Calculated properties

With DFT-PBEsol, we obtain for CoPtNi (Imm2) (uniaxial [100] strain of +1.5%, laterally clamped) an electronic density of states near the Fermi level (within about 0.2 eV) of 0.980 states/eV per atom, a Fermi-surface average of vF of 3.144 10⁵ m/s, a spin polarization ratio near the Fermi energy of -62.27 %, a largest on-site spin moment of 1.842 Bohr magnetons, a strain-induced change in total energy of 3.562 meV/atom and a uniaxial stress (+ tensile, − compressive) of 6.311 GPa. With DFT-PBE, we obtain for Fe₆CoPt (P4/mmm) ((001) in-plane biaxial strain of +1%, no out-of-plane cell relaxation) a net spin moment of 2.28 Bohr magnetons per atom. With DFT-PBE, we obtain for Mn₂Os₅Si₄ (Pbam) a ΔEf of -0.06 eV/atom. When unstrained ZnSe (zincblende, F-43m) is measured, the band gap is 2.67 eV. Calculations on ZnSe (+0.5% (001) biaxial strain) with GW (G0W0@PBEsol) yield a calculated minimum direct band gap of 2.011 eV. Calculations on MgGePb₂N₄ (Aem2) with DFT-PBEsol yield an electronic density of states near the Fermi level (within about 0.4 eV) of 0.274 states/eV per atom and an energy per atom referenced to the I4̄ atomic arrangement of 12.48 meV/atom. With DFT (LDA), we obtain for an isolated sheet of ordered GaTe₀.₅Se₀.₂₅S₀.₂₅ (biaxial strain ε∥ = -2.4%) a mean nearest-neighbor separation of 2.425 Å, a distance between the outermost atomic planes of 5.218 Å, a minimum first-shell coordination distance d_min of Te of 2.583 Å and a distance from Te to its farthest first-shell neighbor of 2.607 Å. With GW (G0W0@PBE), we obtain for GeSi₅C₆ (P3m1) a calculated minimum direct band gap of 4.018 eV. With MACE-MPA-0 (machine-learned potential), we obtain for ordered TiGa₀.₅Al₀.₅ (P4/mmm) (+2.25% (001) biaxial strain) (remark: without LO-TO splitting) a highest-frequency Γ mode without LO–TO splitting of 287 cm⁻¹.